Calculated properties

TaMoIrPt in Pmmm | r²SCAN | enthalpy of formation -0.55 eV per atom
Ga$_{2}$Ru in Fddd | GGA-PBEsol | bulk elastic modulus 182 GPa
AlCuZr$_{2}$ in I4/mmm | PET-MAD-S 1.6 (machine-learned potential) | lowest optical-branch frequency at the BZ center (negative for an imaginary mode) 99.34 cm⁻¹
AlCuY$_{2}$ in Fm$\bar{3}$m | HSE | density of electronic states g(E) within roughly 0.2 eV on either side of the Fermi level 0.517 states/eV per atom | average band velocity magnitude at E$_{F}$ 3.927 10⁵ m/s
AgTi in Pmma, biaxially strained by +2.4% in the (010) plane, cell otherwise fixed | LDA | density of electronic states g(E) within roughly 0.2 eV on either side of the Fermi level 1.495 states/eV per atom | average band velocity magnitude at E$_{F}$ 2.423 10⁵ m/s | spin polarization around the Fermi energy -10.55 % | highest spin moment of any atom 0.379 μ_B
In$_{2}$PdPt in Fm$\bar{3}$m | HSE (remark: without LO-TO splitting) | ω$_{max}$(Γ) 146 cm⁻¹
Ca$_{4}$PSn in P4/mmm | HSE | density of electronic states g(E) within roughly 0.4 eV on either side of the Fermi level 0.329 states/eV per atom | highest Γ-point phonon frequency of the simulation cell 219.9 cm⁻¹
Cd2BeSSe2 in P3m1 | r²SCAN | crystallographic density D$_{x}$ 4.960 g/cm³ | mean nearest-neighbour distance 2.378 Å | length of lattice vector a 4.031 Å | length of lattice vector c 10.09 Å | mean bond length between the Be site and its 4 nearest neighbours 2.329 Å
CdN$_{2}$Si in I$\bar{4}$2d, (001) in-plane biaxial strain of +2.4% | r²SCAN | elastic strain energy 8.682 meV/atom | ⟨σ$_{∥}$⟩ (tension positive) 4.824 GPa
Ge$_{2}$NiRuSr in I$\bar{4}$m2, (001) in-plane biaxial strain of -1.5% | HSE | calculated band gap 0.00 eV
C$_{4}$HfSiZr$_{2}$ in P3m1, biaxially strained by +1.5% in the (11$\bar{2}$0) plane, cell otherwise fixed | GLLB-SC | calculated band gap 1.56 eV
lutetium(III) telluride (Lu$_{2}$Te$_{3}$) in P2$_{1}$/m | B3PW91 | calculated band gap 1.85 eV
InO$_{8}$Rh$_{3}$Sr$_{2}$ in R3m | r²SCAN | volume per atom 14.2 Å^3/atom
AgCaCuSi$_{2}$ in I$\bar{4}$m2, external pressure of 6 GPa | r2SCAN+SOC | calculated band gap 0.00 eV
Al$_{2}$N$_{4}$ScY in C2/m | LMBJ (remark: doubtful) | conduction-band effective mass 0.44 m_e
Cr2InB2 in Cmmm | HSE | enthalpy of formation 0.28 eV per atom
Ga7P3As2Sb2 in R3m | HSE | calculated minimum direct band gap 0.288 eV
NbRuAl in P-6m2 | PET-OMAD-S (machine-learned potential) | enthalpy of formation -0.30 eV per atom
AgAuBaSe$_{4}$Si in C2 | HSE | volume per atom 27.5 Å^3/atom
TiW2CN2 in Cm | HSE | density of electronic states g(E) within roughly 0.2 eV on either side of the Fermi level 0.046 states/eV per atom
HgSnSe in P3m1 | LDA | bulk elastic modulus 40 GPa
CuC2N3 in Cmcm | HSE06+D3 | volume per atom 14.5 Å^3/atom
ordered Ge$_{0.25}$Si$_{0.75}$ in C2/m | GGA-PBEsol | volume per atom 20.6 Å^3/atom
Ti2CN4 in P-3m1, on the lattice of Hf2CN4 | DD-RSH-CAM | calculated minimum direct band gap 2.692 eV